## potassium hexabromopalladate [R-3, #148]
PET-OMat-S+D3(BJ) (machine-learned potential) results
enthalpy of formation: -1.2 eV per atom

## ordered Ta$_{0.5}$Nb$_{0.5}$N [Pm, #6], Pm configuration, 33% heteroatomic pairs
DFT (r2SCAN) results
enthalpy of formation: -1.4 eV per atom

## Ge$_{3}$SSe$_{5}$ [P31m, #157]
rev-vdW-DF2 results
enthalpy of formation: -0.2 eV per atom

## Mo$_{5}$WN$_{3}$ [P3m1, #156]
PET-OMAD-S (machine-learned potential) results
enthalpy of formation: -0.4 eV per atom

## TlLaSeTe [P-6m2, #187]
hybrid DFT (HSE06) results
enthalpy of formation: -1.5 eV per atom

## MgIn2ZnSn2 [Ibam]
hybrid DFT (HSE06) results
remark: doubtful: it includes the strain energy of another functional's geometry
enthalpy of formation: 0.0 eV per atom

## Ge2SnSSe2 [P-3m1]
DFT (PBEsol) results
enthalpy of formation: -0.3 eV per atom

## Pt$_{10}$Mn$_{2}$AsP [I4/mmm, #139], in the ferromagnetic phase
DFT (LDA) results
remark: doubtful: it includes the strain energy of another functional's geometry
enthalpy of formation: -0.3 eV per atom

## WTiS$_{3}$Se [R3m, #160]
r2SCAN+D3(BJ) results
enthalpy of formation: -1.1 eV per atom

## InAu$_{2}$Co [Pmmm, #47]
DFT (PBEsol) results
enthalpy of formation: 0.0 eV per atom

## PtRh$_{6}$Mg [C2/m, #12]
PET-OMat-S (machine-learned potential) results
enthalpy of formation: -0.1 eV per atom

## AlZn$_{3}$La$_{12}$ [P4/mmm, #123]
hybrid DFT (HSE06) results
enthalpy of formation: -0.1 eV per atom

## MnMg$_{6}$As$_{2}$ [P-62m, #189], P-62m configuration, 42% heteroatomic pairs
MACE-MPA-0 (machine-learned potential) results
remark: not the ground state
enthalpy of formation: -0.1 eV per atom

## Cd$_{2}$ZnMg$_{3}$S$_{4}$Se$_{2}$ [P1, #1]
DFT (PBEsol) results
enthalpy of formation: -1.0 eV per atom

## Ir$_{2}$Mo$_{3}$ [P4/mmm, #123]
DFT (PBEsol) results
enthalpy of formation: -0.2 eV per atom

## HgAg$_{2}$Sc$_{3}$ [P4/mmm, #123]
PET-OMat-S (machine-learned potential) results
enthalpy of formation: -0.3 eV per atom

## GaHgSbTe [R3m, #160]
DFT (r2SCAN) results
enthalpy of formation: -0.2 eV per atom

## WSnO$_{5}$ [C2, #5]
hybrid DFT (HSE06) results
remark: doubtful: it includes the strain energy of another functional's geometry
enthalpy of formation: -1.8 eV per atom

## Zn$_{4}$HgSSe$_{4}$ [I-4m2, #119]
PET-OMat-S (machine-learned potential) results
enthalpy of formation: -0.6 eV per atom

## Cd3MgS3Te [Amm2]
DFT (PBEsol) results
enthalpy of formation: -0.6 eV per atom

## TaMnNiRh [I-4m2]
TM results
remark: doubtful: it includes the strain energy of another functional's geometry
enthalpy of formation: -0.3 eV per atom

## CuSn4 [P3121]
BEEF-vdW results
enthalpy of formation: 0.1 eV per atom

## Sn$_{7}$Si$_{5}$ [Pm, #6]
DFT (r2SCAN) results
enthalpy of formation: 0.2 eV per atom

## Sc3Sb2Te [C2/c]
DFT (PBEsol) results
remark: doubtful: it relaxed to a cell whose proportions differ from the given one's by over 8%
enthalpy of formation: -1.1 eV per atom

## Al$_{3}$Au$_{5}$ [Cmmm, #65]
vdW-DF-C09 results
remark: doubtful: it includes the strain energy of another functional's geometry
enthalpy of formation: -0.3 eV per atom

## Mg2ScCd [I4/mmm]
PET-OMat-S (machine-learned potential) results
enthalpy of formation: -0.1 eV per atom

## TiMn$_{2}$S$_{4}$ [Cm, #8]
WC results
remark: doubtful: it includes the strain energy of another functional's geometry
enthalpy of formation: -0.9 eV per atom

## NbTa$_{4}$CrB$_{6}$ [P2/m, #10]
MACE-MPA-0 (machine-learned potential) results
enthalpy of formation: -0.5 eV per atom

## Hg4MnSe4Te [I-4]
DFT (PBEsol) results
enthalpy of formation: -0.2 eV per atom

## Zn$_{3}$Mg$_{2}$S$_{4}$Te [R3m, #160]
WC results
remark: doubtful: it includes the strain energy of another functional's geometry
enthalpy of formation: -0.9 eV per atom

## CuNi$_{3}$Fe$_{2}$ [P4/mmm, #123]
SevenNet-0 (machine-learned potential) results
enthalpy of formation: 0.0 eV per atom

## Ga$_{2}$Cu$_{3}$Pt$_{3}$ [Pmmm, #47]
optB86b-vdW results
remark: doubtful: it includes the strain energy of another functional's geometry
enthalpy of formation: -0.4 eV per atom